orthorhombic In4S4TeSe (No. 44) was studied in PBEsol, where its electron effective mass m* equals 0.23 m₀.
Within r²SCAN+rVV10, rhombohedral Zn5S4Se (No. 160) is found to have an electron effective mass m* of 0.17 m₀.
Within r²SCAN+D3(BJ), rhombohedral HgZn3S3Se (No. 160) is found to have an electron effective mass m* of 0.14 m₀.
orthorhombic In2SeBr2Cl2 (No. 69) was studied in r2SCAN (remark: doubtful), where its electron effective mass m* equals 0.70 m₀.
Within PBEsol, monoclinic K2CdGeS4 (No. 5) is found to have an electron effective mass m* of 0.34 m₀.
LiHfPtIn (F-43m) was studied in PBEsol, where its electron effective mass m* equals 1.28 m₀.
Within AM05, trigonal MgHgZn2Te4 (No. 156) is found to have an electron effective mass m* of 0.06 m₀.
monoclinic Sr2ZnPbS4 (No. 10) was studied in GLLB-SC, where its electron effective mass m* equals 0.41 m₀.
monoclinic YSc2In2N5 (No. 8) was studied in rMS-RPBEl, where its electron effective mass m* equals 0.46 m₀.
Within SG4, tetragonal BiSeO (No. 139) is found to have an electron effective mass m* of 0.25 m₀.
Within r2SCAN, BeSiSb2 (I-42d) is found to have an electron effective mass m* of 0.31 m₀.
NaSbTi2O6 (C2/m) was studied in PBEsol, where its electron effective mass m* equals 1.32 m₀.
cubic SrAgRhH6 (No. 216) was studied in LMBJ, where its electron effective mass m* equals 0.71 m₀.
rhombohedral NiGeF6 (No. 148) was studied in LDA, where its electron effective mass m* equals 4.24 m₀.
triclinic Sn2Ge2RuP4 (No. 1) was studied in LAK, where its electron effective mass m* equals 0.24 m₀.
Within LDA, tetragonal AuZn2AlTe4 (No. 121) is found to have an electron effective mass m* of 0.05 m₀.
Pb2GeO4 (P1) was studied in r²SCAN+rVV10, where its electron effective mass m* equals 0.77 m₀.
Within rev-vdW-DF2, rhombohedral Ga2Al3N5 (No. 160) is found to have an electron effective mass m* of 0.25 m₀.
Within HSE06, monoclinic CaAgI2Br (No. 5) is found to have an electron effective mass m* of 0.28 m₀.
Within PBEsol, orthorhombic CsMgAgO2 (No. 67) is found to have an electron effective mass m* of 0.80 m₀.
Within r2SCAN, rhombohedral InGa4P5 (No. 160) is found to have an electron effective mass m* of 0.21 m₀.
Within HSEsol, Mg4HgSe2Te3 (Imm2) is found to have an electron effective mass m* of 0.16 m₀.
Ga2Al2As3Sb (C2) was studied in PBEsol, where its electron effective mass m* equals 0.07 m₀.
tetragonal Sr4BaTe5 (No. 139) was studied in rSCAN, where its electron effective mass m* equals 0.38 m₀.
Within TASK, rhombohedral Cd3Zn2SeTe4 (No. 160) is found to have an electron effective mass m* of 0.15 m₀.
Within WC, rhombohedral KLuTe2 (No. 166) is found to have an electron effective mass m* of 0.44 m₀.
orthorhombic Pb2HgS3 (No. 63) was studied in TASK, where its electron effective mass m* equals 0.56 m₀.
Within PBEsol, Cu2Al2SeS3 (Pm) is found to have an electron effective mass m* of 0.76 m₀.
Within LDA, tetragonal Cs3RbCa4As2Sb2 (No. 107) is found to have an electron effective mass m* of 0.25 m₀.
Within HISS, tetragonal PbSn4SeTe4 (No. 107) is found to have an electron effective mass m* of 0.23 m₀.
trigonal NaKSeS (No. 156) was studied in HLE17, where its electron effective mass m* equals 0.35 m₀.
Within TM, AgZnAlTe3 (Cm) is found to have an electron effective mass m* of 0.12 m₀.